Computed values

reactant complex of the gas-phase insertion WH2Cp2 + SiHCl → WH(SiH2Cl)Cp2, singlet by ωB97X-D3(BJ) => interatomic distance R(W-H) for the bond cleaved during the reaction 1.75 Å, bond order (Mayer) of the W–H bond broken on going from reactants to products 0.59, r(W–Si) for the bond made in the reaction 2.98 Å, Mayer bond order of the W–Si bond formed in the reaction 0.46, r(Si–H) for the bond made in the reaction 1.85 Å, Mayer bond order of the Si–H bond formed in the reaction 0.30
ligand redistribution WH(O)2Cl(g) + SiH4(g) → WH2(O)2(g) + SiH3Cl(g) by ωB97X-D3(BJ) => newly formed W–H bond distance in product 1 1.73 Å, first-product Mayer bond order for the newly created W–H bond 0.97, Hirshfeld charge of W in the first product 0.78 e, r_Si–Cl (new bond in product 2) 2.05 Å, Mayer bond order of the new Si-Cl bond in the second product 1.13, Si Hirshfeld charge (product 2) 0.34 e
the gas-phase ligand exchange WH3F3 + AlH3 → WH4F2 + AlH2F by ωB97X-D3(BJ) => newly formed W–H bond distance in product 1 1.68 Å, first-product Mayer bond order for the newly created W–H bond 0.91, Hirshfeld charge of W in the first product 0.62 e, r_Al–F (new bond in product 2) 1.66 Å, Mayer bond order of the new Al-F bond in the second product 1.08, Al Hirshfeld charge (product 2) 0.61 e